With optB88-vdW//rev-vdW-DF2, we obtain for the surface reaction CH3N(CH)NH2_ads → CH3NCH_ads + NH2_ads over Ru(0001) (remark: the same calculation in rev-vdW-DF2 missed its lab check) an energy barrier for the surface reaction from the adsorbed initial state of 0.17 eV. With RPBE//rev-vdW-DF2, we obtain for the step in which adsorbed Rh(CH2CHCH2)(CO)2 and adsorbed O react to give adsorbed Rh(CH2CHCH2)(CO) and adsorbed CO2 on Rh(211) (remark: this method puts whole depositions too far uphill) a ΔE_rxn (species adsorbed separately) of 0.57 eV. With HSE06 on r2SCAN geometries, we obtain for a Ga atom (neighbours O at 1.82, 1.87 and 1.89 Å; H at 1.58 Å; nearest metal Zn at 2.86 Å; 1.58 Å from the defect) at an O vacancy holding one H (charge 0; as H on metal; the missing O was bonded to 2 Ga and 1 Zn; nearest metals Ga at 1.6 Å, Zn at 2.1 Å, Ga at 2.3 Å, Ga at 3.1 Å and Zn at 3.1 Å) in amorphous InGaZnO_x (In/Ga/Zn molar ratio 1/2/1) (remark: a learned potential made the glass; this form is never the stable one in HSE06) an integrated s spin density within the atom's PAW sphere of 0.003 electrons, a p component of the local spin magnetization in the PAW sphere of 0.008 electrons and a d-orbital spin population in the atom's PAW sphere of 0.001 electrons. Calculations on a surface Ni atom (bonded to H and 4 Si, and to Si of the adsorbate; 0.2 Å above the adsorbate-free surface's top heavy atom) beside intact adsorbed SiH3(NiPr2) on bare NiSi(010), in the setting Pnma, whose b is the shortest axis (coverage 0.89 per nm²) with r2SCAN on r2SCAN+rVV10 geometries (remark: the thin slab distorts; the surface is metastable, as it has a lower form) yield a ground-state Bader charge of Ni of -0.56 e and a Bader charge of Ni with the core hole (hole charge included) of -0.16 e. Calculations on the gas-phase dissociative ionization e⁻ + CH2CHO → CH2=C=O⁺ + H + 2 e⁻ (parent molecule: vinoxy radical) with B2GP-PLYP-D3(BJ)//ωB97X-D3(BJ) (remark: not checked against measurements) yield a thermodynamic threshold energy at 0 K of 10.92 eV. With transition-state theory on ωB97M-V//r2SCAN+rVV10, we obtain for the reaction [C4H9O3P]H* + Hf(NMe2)4 → [C4H9O3P]Hf(NMe2)3* + HNMe2 (Hf(NMe2)4 = tetrakis(dimethylamido)hafnium) at a full inhibitor layer of butylphosphonic acid (bound by BuPO3H2 + OH* → PC4H10O3* + H2O; 4.7 per nm²) on amorphous Ta2O5 with 4.7 OH per nm² (1.27 nm² cell, gas at 10 Pa) (remark: not checked against measurements; an unconfirmed saddle; one patch of a glass that a learned potential made; the separated products may be too high; the slab has a lower form; with estimated vibrations) a lg(r_net / s⁻¹) per site, competing pathways excluded, T = 150 °C of -6.8, a lg(r_net / s⁻¹) per site, competing pathways excluded, T = 250 °C of -6.3 and a lg(r_net / s⁻¹) per site, competing pathways excluded, T = 350 °C of -6.0. Calculations on an O atom (neighbours Zn at 1.97 Å (which has 4 O), In at 2.17 Å (6 O), In at 2.18 Å (6 O), In at 2.25 Å (6 O); 2.49 Å from the defect) with the most spin in its sphere at interstitial H (charge 0; as H on metal; nearest metals Zn at 1.7 Å, In at 1.9 Å, In at 3.4 Å, In at 3.5 Å and Zn at 3.6 Å) in amorphous InGaZnO_x (In/Ga/Zn molar ratio 3/1/1) with r²SCAN (remark: a learned potential made the glass; the structure isn't a minimum in HSE06; this form is never the stable one in HSE06) yield an integrated s spin density within the atom's PAW sphere of 0.005 electrons and a p component of the local spin magnetization in the PAW sphere of 0.198 electrons. With LC-ωPBE-D3(BJ)/SMD//B3LYP-D4, we obtain for the oxidation of the Si–H bond in the silicon cluster model SiH(SiH3)2–H by HO2⁻ in aqueous solution (1 further explicit water, etchant at 1 mol/L, multistep oxidation) (remark: this method missed its lab check; with so few waters the separated reactants lie too high, so the etchant seems too reactive) a ΔG of the reactant complex vs. separated reactants (25 °C) of 31.5 kJ mol⁻¹, a ΔG(separated reactants → intermediate adduct) at 25 °C of 19.2 kJ mol⁻¹, a G(TS2) − G(separated reactants) at 25 °C (TS2: H–O formation, Si–H and O–O cleavage) of 95.2 kJ mol⁻¹ and a relative Gibbs energy of the post-reaction complex (25 °C, separated reactants as zero) of -412.2 kJ mol⁻¹. Calculations on polar orthorhombic (Pca21) Hf0.5Zr0.5O2 with La on 6.25% of the cation sites and compensating vacancies on 1.56% of the O sites ((001) film at +1% biaxial strain, one quasi-random Hf15Zr15La2O63 cell) with r2SCAN+rVV10 yield an average Bader charge of La of 2.14 e, an average Bader charge of Hf of 2.73 e, an average Bader charge of Zr of 2.68 e and an average Bader charge of O of -1.36 e. Calculations on a N interstitial in Ta (space group Im-3m) with PBEsol + defect scattering theory yield a residual resistivity per atomic percent in the dilute limit of 4.35 μΩ cm per at.%. Calculations on hydrogen-occupied oxygen vacancy (one H) in a-In-Ga-Zn-O, metal atomic ratio In:Ga:Zn = 2:3:1 (charge -1, with H bonded to Ga at 1.51 Å, and 2.34 Å from the nearest O) with r²SCAN (remark: a learned potential made the glass; this method's wavenumbers just missed their lab check) yield a highest-frequency H vibrational mode (harmonic) of 2185 cm⁻¹ and a Bader charge on H of -0.34 e. With TASK on r2SCAN geometries, we obtain for bulk SiGe (F-43m) in which 0.926% of the silicon sites are occupied by nitrogen (impurity density 2.2×10²⁰ cm⁻³) (ordered alloy, periodic array of neutral dopants, at the undoped r2SCAN lattice, no spin-orbit coupling) (remark: not checked against measurements) a doping-induced shift of the lowest level of the split conduction band edge (minority spin) of -0.003 eV, a spectral weight of the lowest level of the split conduction band edge (minority spin) of 49 %, a shift due to doping of the second-lowest minority-spin level arising from the splitting of the conduction band minimum (CBM) of 0.043 eV and a host CBM character of the second-lowest CBM-derived minority-spin level of 45 %. With HSE06 on r2SCAN geometries, we obtain for 3C-SiC (space group F-43m) doped with 1.8×10²¹ cm⁻³ Ga occupying 3.7% of the Si sites (periodic array of neutral dopants, at the undoped r2SCAN lattice, no spin-orbit coupling) (remark: this method missed its lab check) a theoretical ΔE_g on doping (host-like band edges) of -0.152 eV. Calculations on an O vacancy in amorphous InGaZnO4 (168-atom sample no. 5) with HISS (remark: a learned potential made the glass; not checked against measurements; corrected for the glass's own relaxation) yield an E_C − ε(+2/0) with each charge state at its lowest-energy site of 0.08 eV. Calculations on a H interstitial in GaP (charge 0, spin 1/2, about C3v symmetry) with DD-PBE0 on HSE06 geometries (remark: this charge is never the stable one) yield a total spin-up minus spin-down population of the Ga atoms of 0.46 electrons, a total spin-up minus spin-down population of the H atoms of 0.19 electrons and a total spin-up minus spin-down population of the P atoms of 0.35 electrons. With r²SCAN, we obtain for Ag dissolved in Al3Ti (space group I4/mmm) (rich limits set by the pure elements or spontaneous vacancies, ignoring other compounds) (remark: this method missed its lab check; this route is in doubt) an activation energy for Al-vacancy-mediated diffusion at equilibrium under Ti-rich conditions, referenced to the most stable site of 2.88 eV and an activation energy for Al-vacancy-mediated diffusion at equilibrium under Al-rich conditions, referenced to the most stable site of 4.08 eV. Calculations on HCOOH adsorbed on amorphous Si3N4 with 4.3 NH2 and 4.3 NH per nm² (1.16 nm² cell) with ωB97M-V//r2SCAN+rVV10 (remark: not checked against measurements; one patch of a glass that a learned potential made; the slab has a lower form) yield an adsorption energy for molecular (undissociated) adsorption, negative if favorable of -0.91 eV. With r2SCAN+rVV10, we obtain for HfCl4 on the bare TiC(100) surface (coverage 0.82 per nm², intact) a surface deformation energy of 0.45 eV, a deformation energy of the adsorbate of 2.56 eV, an interaction energy of adsorbate and substrate frozen in their adsorbed geometries of -5.85 eV, a change in nonlocal dispersion energy on adsorption of -0.69 eV, a ΔZPE_ads of 0.04 eV and a harmonic wavenumber of the highest-frequency adsorbate mode of 328 cm⁻¹. Calculations on the short-circuited Mo(110)/Pca2_1-Hf0.5Zr0.5O2(001)/Mo(110) heterostructure (8 cation planes thick, ordered alloy, bcc Mo strained to fit the film, abrupt single-domain model, polarization counted from cubic fluorite, polarized from bottom to top, with one O vacancy between cation planes 7 and 8 from the bottom, on a site that is fourfold in the bulk, one per 79 Å², neutral cell) with LDA on r2SCAN+rVV10 geometries (remark: not checked against measurements) yield a ΔE_vac (ref. O2, 0 K, uncorrected) of 5.96 eV. With PBEsol, we obtain for wurtzite ZnO doped with 33.3% Mg on the cation sites ((0001) film at -1% biaxial strain, one quasi-random Zn32Mg16O48 cell, single domain) (remark: not checked against measurements) an e33 of 1.23 C/m2, an e31 of -0.69 C/m2, an e15 of -0.51 C/m2 and a piezoelectric stress constant e31,f of a clamped thin film of -1.30 C/m2. With r2SCAN+rVV10, we obtain for Ni_3 on NH-terminated TiN(111), NH filling every site of the next N layer (lowest form found, unreacted with the surface) (remark: this method missed its lab check; rests on an intact structure that is metastable against reacting with the surface; an idealized termination) an energy to remove one atom from the cluster as an isolated adatom of 2.21 eV. With LAK on r2SCAN geometries, we obtain for an In atom (bonded to 5 O; 3.95 Å from the defect) at an O vacancy (charge +2; the missing O was bonded to 2 In and 1 Zn; nearest metals In at 2.3 Å, In at 2.4 Å, Zn at 2.8 Å, In at 2.8 Å and In at 3.1 Å) in amorphous InGaZnO_x (In/Ga/Zn molar ratio 2/1/2) (remark: such values missed their lab check, which had only other elements; a learned potential made the glass) a ¹¹⁵In nuclear quadrupole coupling constant (C_Q) of -181 MHz. Calculations on the gas-phase dissociation Ni(C2Me2)(CO)3 → Ni(CO)3 + MeC≡CMe (C2Me2: 2-butyne) with PBE0-D3(BJ)//ωB97X-D3(BJ) (remark: not checked against measurements) yield a bond dissociation energy (BDE) at 0 K of 0.58 eV. With r2SCAN+rVV10, we obtain for single gallium atom on free-standing graphene with a divacancy whose 4 rim atoms alternate N, O, N, ... (where it lands, in a periodic sheet of 70 atoms) a WF, atom side of 3.94 eV.